DFT results

PuSO7Te (P2_1/c) / r²SCAN+rVV10 / Te 5p orbital occupancy per atom: 1.8 / centre of gravity of the occupied Te 5p states with respect to the top of the valence band: -4.17 eV / S 3p orbital occupancy per atom: 1.2 / centre of gravity of the occupied S 3p states with respect to the top of the valence band: -6.81 eV / O 2p orbital occupancy per atom: 4.8 / centre of gravity of the occupied O 2p states with respect to the top of the valence band: -3.11 eV
CsHSi2O5 (Pnma) / r2SCAN / O 2p orbital occupancy per atom: 5.2 / centre of gravity of the occupied O 2p states with respect to the top of the valence band: -2.58 eV
NbBiCa2O6 (Cmc2_1) / r2SCAN / Bi 6s orbital occupancy per atom: 1.7 / centre of gravity of the occupied Bi 6s states with respect to the top of the valence band: -7.95 eV / Bi 6p orbital occupancy per atom: 1.4 / centre of gravity of the occupied Bi 6p states with respect to the top of the valence band: -3.15 eV / Nb 4d orbital occupancy per atom: 2.7 / centre of gravity of the occupied Nb 4d states with respect to the top of the valence band: -3.74 eV
MnRhPdPt (Pmmm) / r2SCAN / Mn 3d orbital occupancy per atom: 5.5 / Mn 3d-band center vs. E_F (occupied states): -2.88 eV / Rh 4d orbital occupancy per atom: 8.4 / Rh 4d-band center vs. E_F (occupied states): -2.36 eV / Pd 4d orbital occupancy per atom: 9.2 / Pd 4d-band center vs. E_F (occupied states): -3.34 eV
Cs2Pa2USe6 (C2/m) / r²SCAN+rVV10 / Cs 5p orbital occupancy per atom: 6.0 / Cs 5p-band center vs. E_F (occupied states): -10.16 eV / Pa 6d orbital occupancy per atom: 2.4 / Pa 5f orbital occupancy per atom: 1.9 / Pa 5f-band center vs. E_F (occupied states): -1.05 eV / U 6d orbital occupancy per atom: 2.0
Ag3Cu5 (P4/mmm) / r2SCAN / Cu 3d orbital occupancy per atom: 9.8 / Cu 3d-band center vs. E_F (occupied states): -2.89 eV / Ag 4d orbital occupancy per atom: 9.9 / Ag 4d-band center vs. E_F (occupied states): -4.94 eV
Al2GaZn (P6_3/mmc) / r2SCAN / Zn 3d orbital occupancy per atom: 9.9 / Zn 3d-band center vs. E_F (occupied states): -8.01 eV / Ga 4s orbital occupancy per atom: 1.1 / Ga 4s-band center vs. E_F (occupied states): -5.71 eV / Ga 4p orbital occupancy per atom: 2.0 / Ga 4p-band center vs. E_F (occupied states): -4.67 eV
Mg6ScLa (P4/mmm) / r2SCAN / La 5d orbital occupancy per atom: 3.4 / La 5d-band center vs. E_F (occupied states): -1.01 eV / La 4f orbital occupancy per atom: 0.1 / La 4f-band center vs. E_F (occupied states): -0.64 eV / Sc 3d orbital occupancy per atom: 2.1 / Sc 3d-band center vs. E_F (occupied states): -0.79 eV
Au4NiMg5 (P4/mmm) / r2SCAN / Ni 3d orbital occupancy per atom: 9.1 / Ni 3d-band center vs. E_F (occupied states): -1.43 eV / Au 5d orbital occupancy per atom: 9.8 / Au 5d-band center vs. E_F (occupied states): -5.14 eV
Hf2Se3 (C2/m) / r2SCAN / Hf 5d orbital occupancy per atom: 3.0 / Se 4p orbital occupancy per atom: 4.5 / Se 4p-band center vs. E_F (occupied states): -4.61 eV
PtK2Te2 (Immm) / r²SCAN+rVV10 / K 3p orbital occupancy per atom: 6.0 / centre of gravity of the occupied K 3p states with respect to the top of the valence band: -14.36 eV / Pt 5d orbital occupancy per atom: 9.1 / centre of gravity of the occupied Pt 5d states with respect to the top of the valence band: -2.66 eV / Te 5s orbital occupancy per atom: 1.8 / centre of gravity of the occupied Te 5s states with respect to the top of the valence band: -10.97 eV
InIrHf (P-62m) / r2SCAN / In 5p orbital occupancy per atom: 2.4 / In 5p-band center vs. E_F (occupied states): -3.35 eV
CuSrBaGe2Si (Fmmm) / r2SCAN / Ge 4p orbital occupancy per atom: 3.5 / Ge 4p-band center vs. E_F (occupied states): -2.45 eV / Si 3p orbital occupancy per atom: 3.4 / Si 3p-band center vs. E_F (occupied states): -2.62 eV
C12H8Cl3NO2S (P-1) / r²SCAN+rVV10 / N 2p orbital occupancy per atom: 4.0 / centre of gravity of the occupied N 2p states with respect to the top of the valence band: -4.71 eV / S 3p orbital occupancy per atom: 1.6 / centre of gravity of the occupied S 3p states with respect to the top of the valence band: -7.16 eV / Cl 3p orbital occupancy per atom: 5.0 / centre of gravity of the occupied Cl 3p states with respect to the top of the valence band: -2.74 eV
ZnLiGe (P-6m2) / r2SCAN / Zn 3d orbital occupancy per atom: 10 / Zn 3d-band center vs. E_F (occupied states): -7.48 eV / Ge 4s orbital occupancy per atom: 1.6 / Ge 4s-band center vs. E_F (occupied states): -8.54 eV / Ge 4p orbital occupancy per atom: 3.9 / Ge 4p-band center vs. E_F (occupied states): -2.66 eV
GaScGe2 (I4/mmm) / r2SCAN / Sc 3d orbital occupancy per atom: 2.1 / Sc 3d-band center vs. E_F (occupied states): -2.46 eV / Ga 4s orbital occupancy per atom: 1.3 / Ga 4s-band center vs. E_F (occupied states): -5.92 eV / Ga 4p orbital occupancy per atom: 1.8 / Ga 4p-band center vs. E_F (occupied states): -4.63 eV
Al2Rh3Mg (P-3m1) / r2SCAN / Rh 4d orbital occupancy per atom: 8.6 / Rh 4d-band center vs. E_F (occupied states): -2.65 eV / Al 3p orbital occupancy per atom: 2.2 / Al 3p-band center vs. E_F (occupied states): -3.80 eV
La4PtAg3 (Pmm2) / r2SCAN / La 5d orbital occupancy per atom: 2.2 / La 5d-band center vs. E_F (occupied states): -1.83 eV / La 4f orbital occupancy per atom: 0.1 / La 4f-band center vs. E_F (occupied states): -1.92 eV / Pt 5d orbital occupancy per atom: 8.9 / Pt 5d-band center vs. E_F (occupied states): -3.35 eV
CsYVCl6 (P312) / r²SCAN+U+rVV10 / Cs 5p orbital occupancy per atom: 6.0 / centre of gravity of the occupied Cs 5p states with respect to the top of the valence band: -7.99 eV / Y 4d orbital occupancy per atom: 1.6 / V 3d orbital occupancy per atom: 3.6 / centre of gravity of the occupied V 3d states with respect to the top of the valence band: -0.83 eV / Cl 3p orbital occupancy per atom: 5.5
Tl3Ca2PaSe6 (C2/m) / r²SCAN+rVV10 / Se 4p orbital occupancy per atom: 4.7 / centre of gravity of the occupied Se 4p states with respect to the top of the valence band: -1.93 eV
delta-ZrH2 (Fm-3m) / r2SCAN / Zr 4d orbital occupancy per atom: 3.1 / Zr 4d-band center vs. E_F (occupied states): -3.34 eV / H 1s orbital occupancy per atom: 1.1 / H 1s-band center vs. E_F (occupied states): -6.39 eV
ZnBa2As2 (P2_1/c) / r²SCAN+rVV10 / Ba 5p orbital occupancy per atom: 6.0 / centre of gravity of the occupied Ba 5p states with respect to the top of the valence band: -13.04 eV / Zn 3d orbital occupancy per atom: 10 / centre of gravity of the occupied Zn 3d states with respect to the top of the valence band: -7.01 eV / As 4s orbital occupancy per atom: 1.8 / centre of gravity of the occupied As 4s states with respect to the top of the valence band: -9.53 eV
Bi2MgRa2 (Ibam) / r²SCAN+rVV10 / Bi 6s orbital occupancy per atom: 1.9 / centre of gravity of the occupied Bi 6s states with respect to the top of the valence band: -9.84 eV / Bi 6p orbital occupancy per atom: 4.9 / centre of gravity of the occupied Bi 6p states with respect to the top of the valence band: -1.34 eV
KSb3O4Br2 (Amm2) / r2SCAN / K 3p orbital occupancy per atom: 6.0 / centre of gravity of the occupied K 3p states with respect to the top of the valence band: -12.04 eV / Sb 5s orbital occupancy per atom: 1.7 / centre of gravity of the occupied Sb 5s states with respect to the top of the valence band: -6.68 eV / Sb 5p orbital occupancy per atom: 1.5 / centre of gravity of the occupied Sb 5p states with respect to the top of the valence band: -3.92 eV
Cu2YSb2O4Se2 (I4/mmm) / r²SCAN+rVV10 / Y 4d orbital occupancy per atom: 1.1 / Y 4d-band center vs. E_F (occupied states): -5.23 eV / Cu 3d orbital occupancy per atom: 9.7 / Cu 3d-band center vs. E_F (occupied states): -2.57 eV / Sb 5s orbital occupancy per atom: 1.6 / Sb 5s-band center vs. E_F (occupied states): -7.84 eV
AlGaIr4Sc2 (P4/mmm) / r2SCAN / Ga 4p orbital occupancy per atom: 2.4 / Ga 4p-band center vs. E_F (occupied states): -4.53 eV / Al 3p orbital occupancy per atom: 2.3 / Al 3p-band center vs. E_F (occupied states): -4.48 eV
Ga4Co4Y3 (I-43m) / r2SCAN / Ga 4p orbital occupancy per atom: 2.4 / Ga 4p-band center vs. E_F (occupied states): -2.56 eV
Au5Rh3Ba16 (Cm) / r2SCAN / Ba 5p orbital occupancy per atom: 6.0 / Ba 5p-band center vs. E_F (occupied states): -14.29 eV / Rh 4d orbital occupancy per atom: 9.1 / Rh 4d-band center vs. E_F (occupied states): -1.73 eV / Au 5d orbital occupancy per atom: 9.8 / Au 5d-band center vs. E_F (occupied states): -4.84 eV
GaTaMn2 (P4/mmm) / r2SCAN / Ga 4p orbital occupancy per atom: 2.6 / Ga 4p-band center vs. E_F (occupied states): -3.72 eV
RuCoLa6 (R-3) / r2SCAN / Ru 4d orbital occupancy per atom: 7.4 / Ru 4d-band center vs. E_F (occupied states): -2.30 eV
Mn4Co8Al3Ge (R-3m) / r2SCAN / Mn 3d orbital occupancy per atom: 5.8 / Mn 3d-band center vs. E_F (occupied states): -2.20 eV / Co 3d orbital occupancy per atom: 8.0 / Co 3d-band center vs. E_F (occupied states): -1.72 eV / Al 3p orbital occupancy per atom: 2.6 / Al 3p-band center vs. E_F (occupied states): -3.52 eV
ZnSr2Se3 (Pnma) / r²SCAN+rVV10 / Zn 3d orbital occupancy per atom: 10 / centre of gravity of the occupied Zn 3d states with respect to the top of the valence band: -6.42 eV / Se 4p orbital occupancy per atom: 5.4 / centre of gravity of the occupied Se 4p states with respect to the top of the valence band: -1.71 eV